1. chromium(III) nitride (Fm-3m, #225), same cell size and shape as NbN: revPBE computed band gap 0.00 eV
2. Al3O6Sc (R3, #146), +1.2% uniaxial deformation along [0001]: MACE-MPA-0 (machine-learned potential) lowest optical phonon at the zone centre (negative if imaginary) 223.6 cm⁻¹